DFT results

Calculations on SrAl2O4 (space group P63) with r2SCAN yield a stiffness coefficient c11 of 164 GPa, a stiffness coefficient c12 of 78.6 GPa, a stiffness coefficient c13 of 46.8 GPa, a stiffness coefficient c33 of 134 GPa and a stiffness coefficient c44 of 46.8 GPa.
With r2SCAN+U and HSE06, we obtain for MgCo₂Mn₂O₈ (space group Imm2, #44) a stiffness coefficient c44 of 92.2 GPa, a stiffness coefficient c55 of 83.9 GPa and a stiffness coefficient c66 of 54.3 GPa.